DFT results

DFT-LDA run on SrTiF6 (R-3m) (remark: doubtful: it includes the strain energy of another functional's geometry) finished: enthalpy of formation = -3.98 eV atom⁻¹
r2SCAN+D3(BJ) run on trigonal BaMgAsH (P3m1) (remark: doubtful: it includes the strain energy of another functional's geometry) finished: enthalpy of formation = -1.02 eV atom⁻¹
SevenNet-0 (machine-learned potential) run on orthorhombic FeRuAl₆ (Pmn2₁) finished: enthalpy of formation = -0.44 eV atom⁻¹
MS1 run on BaSr2Ru3O9 (R3m) (remark: doubtful: it includes the strain energy of another functional's geometry) finished: enthalpy of formation = -1.87 eV atom⁻¹
DFT (PBEsol) run on monoclinic Pd₅S₂ (C2/c) finished: enthalpy of formation = -0.26 eV atom⁻¹
DFT (PBEsol) run on tetragonal Sc₂HfP₂ (P4/mbm) finished: enthalpy of formation = -1.28 eV atom⁻¹
SevenNet-0 (machine-learned potential) run on ScInGaAlO6 (R3) finished: enthalpy of formation = -2.42 eV atom⁻¹
PBEsol+D3(BJ) run on rhombohedral Sn₂Se₃ (R3̄m), atomically thin sheet, layer number N = 1 finished: enthalpy of formation = -0.33 eV atom⁻¹
r2SCAN+rVV10 run on tetragonal CaNi₂SiAs (I4mm) (remark: doubtful: it includes the strain energy of another functional's geometry) finished: enthalpy of formation = -0.72 eV atom⁻¹
PET-OMat-S (machine-learned potential) run on monoclinic Ni₈Ga₂Sb (C2/m) finished: enthalpy of formation = -0.21 eV atom⁻¹
hybrid DFT (HSE06) run on monoclinic Be₂MgZnGe₄N₈ (Pm) (remark: doubtful: two programs disagree under PBEsol) finished: enthalpy of formation = -0.48 eV atom⁻¹
DFT (r2SCAN) run on tetragonal Cs₃H₂F (I4/mmm) finished: enthalpy of formation = -1.13 eV atom⁻¹
DFT (r2SCAN) run on hexagonal CrRu₂ (P6₃/mmc) (remark: doubtful: it includes the strain energy of another functional's geometry) finished: enthalpy of formation = 0.17 eV atom⁻¹
DFT (PBEsol) run on orthorhombic BaZn₂AlGa₄ (Immm) finished: enthalpy of formation = -0.24 eV atom⁻¹
SevenNet-0 (machine-learned potential) run on hexagonal Sc₃CoIn₃Ge₂ (P6̄2m) finished: enthalpy of formation = -0.49 eV atom⁻¹
PET-OMat-S (machine-learned potential) run on rhombohedral VRu₃Te₆ (R3̄) finished: enthalpy of formation = -0.21 eV atom⁻¹
rMS-RPBEl run on Ag5Se (P-62m) (remark: doubtful: it includes the strain energy of another functional's geometry) finished: enthalpy of formation = 0.06 eV atom⁻¹
DFT (PBEsol) run on rhombohedral Sr₃In₃SnGe₂H₃ (R3) finished: enthalpy of formation = -0.43 eV atom⁻¹
vdW-DF3-opt1 run on Mg4Ag2InGaS8 (Amm2) (remark: doubtful: it includes the strain energy of another functional's geometry) finished: enthalpy of formation = -1.06 eV atom⁻¹
hybrid DFT (HSE06) run on tetragonal Hf₄Ni₄Al₂SbAs (I4̄) finished: enthalpy of formation = -0.76 eV atom⁻¹
DFT (r2SCAN) run on rhombohedral Y₄C₂Te (R3̄m) finished: enthalpy of formation = -0.81 eV atom⁻¹
PET-OMat-S (machine-learned potential) run on α-Zr₂N₂S finished: enthalpy of formation = -1.76 eV atom⁻¹
HSE06+D3(BJ) run on monoclinic Ta₄Se₇S (Cm) finished: enthalpy of formation = -0.94 eV atom⁻¹
DFT (PBEsol) run on monoclinic Sn₃Ge₂ (Cm) finished: enthalpy of formation = 0.07 eV atom⁻¹
r2SCAN+SOC run on HfPdGa2 (Pnma) (remark: doubtful: it includes the strain energy of another functional's geometry) finished: enthalpy of formation = -0.65 eV atom⁻¹
WC run on rhombohedral Ta₄Nb₃C₇ (R3̄m) (remark: doubtful: it includes the strain energy of another functional's geometry) finished: enthalpy of formation = -0.67 eV atom⁻¹
DFT (r2SCAN) run on Ti6Ag3Au5 (Amm2) (remark: doubtful) finished: enthalpy of formation = -0.31 eV atom⁻¹
DFT (PBEsol) run on rhombohedral Cs₂SnHgBr₆ (R3̄) finished: enthalpy of formation = -1.26 eV atom⁻¹
DFT (PBEsol) run on monoclinic Ru₄Co₃Ir₅ (C2) finished: enthalpy of formation = 0.02 eV atom⁻¹
rVV10 run on monoclinic ZrSn₃S₇Se (Pm) finished: enthalpy of formation = -0.73 eV atom⁻¹
DFT (r2SCAN) run on Zr5In3 (Cmmm) finished: enthalpy of formation = -0.33 eV atom⁻¹
r2SCAN+SOC run on tetragonal Ti₂WGe₂ (P4/mbm) (remark: doubtful: it includes the strain energy of another functional's geometry) finished: enthalpy of formation = -0.51 eV atom⁻¹